NbPd3 (space group #69) was studied in r²SCAN+SOC, where its average DOS within approximately ±0.4 eV of the Fermi level equals 0.475 states/eV per atom. Cd6S3Se2Te (space group C2/m) was studied in DFT (LDA), where its average DOS within approximately ±0.4 eV of the Fermi level equals 0.245 states/eV per atom. Within DFT-PBEsol, Ir6Zn3Al2Ga (space group #71) (strained +3.6% in shear between [001] and [010]) is found to have an average DOS within approximately ±0.4 eV of the Fermi level of 0.313 states/eV per atom, a strain energy of 7.295 meV per atom and a τ_shear of 4.833 GPa. Within DFT (LDA), VTa4MoC6 (space group #164) is found to have an average DOS within approximately ±0.4 eV of the Fermi level of 0.439 states/eV per atom. Ti3CoPt2Ge3 (space group R32) was studied in SCAN+rVV10, where its average DOS within approximately ±0.4 eV of the Fermi level equals 0.560 states/eV per atom. W3PN2 (space group #155) was studied in hybrid DFT (HSE06), where its average DOS within approximately ±0.4 eV of the Fermi level equals 0.450 states/eV per atom. Within DFT (r2SCAN), W2Mo2Si7Ge (space group #107) (pressure: 4.5 GPa) is found to have an average DOS within approximately ±0.4 eV of the Fermi level of 0.102 states/eV per atom. Zr3AgZn2 (space group #123) was studied in DFT-PBEsol (remark: doubtful: the cells may differ in a second way, such as a distortion that only some of them made, so their differences needn't come from the stated change), where its average DOS within approximately ±0.4 eV of the Fermi level equals 0.910 states/eV per atom.